DFT results

Within r2SCAN meta-GGA, AlB6Ti2 (P6/mmm, No. 191) is found to have an elastic constant (C11) of 657 GPa, an elastic constant (C12) of 75.0 GPa, an elastic constant (C13) of 52.1 GPa, an elastic constant (C33) of 463 GPa and an elastic constant (C44) of 112 GPa. Within r2SCAN meta-GGA, GaIr3La4 (Pmm2, No. 25) is found to have an elastic constant (C11) of 108 GPa, an elastic constant (C12) of 66.4 GPa, an elastic constant (C13) of 64.4 GPa, an elastic constant (C22) of 106 GPa, an elastic constant (C23) of 71.3 GPa and an elastic constant (C33) of 89.5 GPa. Within r2SCAN meta-GGA, Fe3Nb2V (R-3m, No. 166) is found to have an elastic constant (C11) of 329 GPa, an elastic constant (C12) of 136 GPa, an elastic constant (C13) of 111 GPa, an elastic constant (C33) of 329 GPa, an elastic constant (C44) of 60.8 GPa and an elastic constant (C14) of 4.1 GPa. Ca2PdSi (R3m, No. 160) was studied in r²SCAN+rVV10, where its elastic constant (C11) equals 81.6 GPa, its elastic constant (C12) equals 28.0 GPa, its elastic constant (C13) equals 13.2 GPa, its elastic constant (C33) equals 33.1 GPa, its elastic constant (C44) equals 6.0 GPa and its elastic constant (C14) equals 2.5 GPa. Al4O15Sc2Sr6 (C2, No. 5) was studied in r2SCAN meta-GGA, where its elastic constant (C11) equals 191 GPa, its elastic constant (C12) equals 59.2 GPa, its elastic constant (C13) equals 91.4 GPa, its elastic constant (C22) equals 218 GPa, its elastic constant (C23) equals 67.5 GPa and its elastic constant (C33) equals 202 GPa. Within r2SCAN meta-GGA, beta-stannous fluoride (P212121, No. 19) is found to have an elastic constant (C44) of 8.6 GPa, an elastic constant (C55) of 2.2 GPa and an elastic constant (C66) of 13.3 GPa. C12H8MnN2O4 (C2/c, No. 15) was studied in r²SCAN+rVV10, where its elastic constant (C46) equals -2.1 GPa. AsSc4Se3 (I4/mmm, No. 139) was studied in r2SCAN meta-GGA, where its elastic constant (C11) equals 212 GPa, its elastic constant (C12) equals 29.1 GPa, its elastic constant (C13) equals 30.8 GPa, its elastic constant (C33) equals 186 GPa, its elastic constant (C44) equals 36.0 GPa and its elastic constant (C66) equals 35.9 GPa. Within r2SCAN meta-GGA, AlCa2O6Rh (P21/c, No. 14) is found to have an elastic constant (C11) of 296 GPa, an elastic constant (C12) of 136 GPa, an elastic constant (C13) of 132 GPa, an elastic constant (C22) of 289 GPa, an elastic constant (C23) of 126 GPa and an elastic constant (C33) of 316 GPa. BeTe2Zn (Cm, No. 8) was studied in r²SCAN+rVV10, where its elastic constant (C44) equals 38.2 GPa, its elastic constant (C55) equals 33.5 GPa, its elastic constant (C66) equals 25.7 GPa, its elastic constant (C15) equals 3.1 GPa, its elastic constant (C25) equals 7.4 GPa and its elastic constant (C35) equals -11.0 GPa. Within r²SCAN+U, Co3MgMnO8 (C2, No. 5) is found to have an elastic constant (C11) of 349 GPa, an elastic constant (C12) of 91.9 GPa, an elastic constant (C13) of 39.9 GPa, an elastic constant (C22) of 356 GPa, an elastic constant (C23) of 42.9 GPa and an elastic constant (C33) of 135 GPa. SScTe (Cmcm, No. 63) was studied in r²SCAN+rVV10, where its elastic constant (C44) equals 13.6 GPa, its elastic constant (C55) equals 28.1 GPa and its elastic constant (C66) equals 20.2 GPa. Within r2SCAN meta-GGA, Al2MgO6Sn (R3, No. 146) is found to have an elastic constant (C11) of 398 GPa, an elastic constant (C12) of 150 GPa, an elastic constant (C13) of 101 GPa, an elastic constant (C33) of 341 GPa, an elastic constant (C44) of 108 GPa and an elastic constant (C14) of 21.0 GPa. Within r2SCAN meta-GGA, O8TaTi2Y (C2/m, No. 12) is found to have an elastic constant (C46) of -0.2 GPa. Within r2SCAN meta-GGA, SSc8Si3Te4 (R-3m, No. 166) is found to have an elastic constant (C11) of 137 GPa, an elastic constant (C12) of 37.9 GPa, an elastic constant (C13) of 48.9 GPa, an elastic constant (C33) of 129 GPa, an elastic constant (C44) of 58.5 GPa and an elastic constant (C14) of -14.9 GPa. Within r²SCAN+rVV10, BNiSe3 (C2/m, No. 12) is found to have an elastic constant (C11) of 189 GPa, an elastic constant (C12) of 52.7 GPa, an elastic constant (C13) of 15.4 GPa, an elastic constant (C22) of 187 GPa, an elastic constant (C23) of 14.8 GPa and an elastic constant (C33) of 37.2 GPa. In2(SO4)3·5H2O (P-1, No. 2) was studied in r²SCAN+rVV10, where its elastic constant (C44) equals 20.3 GPa, its elastic constant (C55) equals 21.0 GPa, its elastic constant (C66) equals 22.2 GPa, its elastic constant (C14) equals 0.8 GPa, its elastic constant (C15) equals 3.1 GPa and its elastic constant (C16) equals -2.3 GPa. La2MoO6 (P21/c, No. 14) was studied in r2SCAN meta-GGA, where its elastic constant (C11) equals 127 GPa, its elastic constant (C12) equals 74.1 GPa, its elastic constant (C13) equals 38.6 GPa, its elastic constant (C22) equals 165 GPa, its elastic constant (C23) equals 77.1 GPa and its elastic constant (C33) equals 87.6 GPa. Within r2SCAN meta-GGA, Hf2NiPt (P21/m) is found to have an elastic constant (C11) of 251 GPa, an elastic constant (C12) of 149 GPa, an elastic constant (C13) of 138 GPa, an elastic constant (C22) of 256 GPa, an elastic constant (C23) of 157 GPa and an elastic constant (C33) of 205 GPa. La3Sn2Zn4 (C2/m, No. 12) was studied in r2SCAN meta-GGA, where its elastic constant (C46) equals -3.0 GPa. CsMo6Te7 (R-3, No. 148) was studied in r²SCAN+rVV10, where its elastic constant (C11) equals 40.9 GPa, its elastic constant (C12) equals 24.4 GPa, its elastic constant (C13) equals 26.9 GPa, its elastic constant (C33) equals 102 GPa, its elastic constant (C44) equals 19.0 GPa and its elastic constant (C14) equals 5.3 GPa. F6MgMn (R-3, No. 148) was studied in r²SCAN+U, where its elastic constant (C15) equals -6.4 GPa. Within r2SCAN meta-GGA, Ge4Pt (Ccce, No. 68) is found to have an elastic constant (C11) of 180 GPa, an elastic constant (C12) of 65.8 GPa, an elastic constant (C13) of 41.1 GPa, an elastic constant (C22) of 152 GPa, an elastic constant (C23) of 78.5 GPa and an elastic constant (C33) of 165 GPa. Within r2SCAN meta-GGA, BaGa2Si2 (Cmcm, No. 63) is found to have an elastic constant (C11) of 107 GPa, an elastic constant (C12) of 33.1 GPa, an elastic constant (C13) of 37.1 GPa, an elastic constant (C22) of 128 GPa, an elastic constant (C23) of 28.6 GPa and an elastic constant (C33) of 98.5 GPa.